Task: estimate the PBEsol on r²SCAN+rVV10 geometries result for a freestanding (011)-oriented HfO2 thin film 8 cation layers thick, cut from the ferroelectric orthorhombic Pca2_1 phase (c as the polar axis, 3 O removed from each side per 37 Å² cell, 2 F added for every O removed) (remark: not checked against measurements; includes the effect of the field from its faces' net charge; rough, as the bare film leaves this phase).
Answer: surface reaction energy for HF on the bare film, per O swapped for 2 F with H2O eliminated (negative if downhill) -1.503 eV

Task: estimate the r²SCAN+rVV10 result for a freestanding (011)-oriented ZrO2 thin film 6 cation layers thick, cut from the ferroelectric orthorhombic Pca2_1 phase (c-axis polarization, per 38 Å² cell: 1 extra OH⁻ on the positive side, 1 extra H⁺ on the negative side) (remark: not checked against measurements; rough, as the bare film leaves this phase).
Answer: H2O uptake energy of the bare film, normalised to the number of charge pairs placed on its faces (negative if favourable) -0.774 eV

Q: What does PBEsol on r²SCAN+rVV10 geometries give for a freestanding (011)-oriented Hf0.5Zr0.5O2 thin film 8 cation layers thick, cut from the ferroelectric orthorhombic Pca2_1 phase (polar axis along c, alternating Hf and Zr planes, 1 HF adsorbed per 37 Å² surface cell on each side) (remark: not checked against measurements; includes the effect of the field from its faces' net charge; it may have no barrier to the lower form; rough, as the bare film leaves this phase; only metastable)?
A: The E_ads per HF on the clean slab (negative if exothermic) is -1.488 eV.